Task: estimate the r²SCAN result for Au$_3$La$_4$Ru (space group Pm, monoclinic).
Answer: Ru-site V$_{zz}$ -7.76 ×10²¹ V/m², η of the EFG at Ru 0.64, magnitude of the Ru quadrupole coupling constant 86.3 MHz and highest nuclear quadrupole resonance frequency of ruthenium 24.2 MHz

Q: What does r2SCAN+rVV10 give for Cs$_2$PdSTe (space group Imm2, orthorhombic)?
A: The Cs-site V$_{zz}$ is 8.10 ×10²¹ V/m², the η of the EFG at Cs is 0.61, the magnitude of the Cs quadrupole coupling constant is 0.672 MHz, the highest nuclear quadrupole resonance frequency of cesium is 0.138 MHz, the Te-site V$_{zz}$ is -35.0 ×10²¹ V/m² and the η of the EFG at Te is 0.19.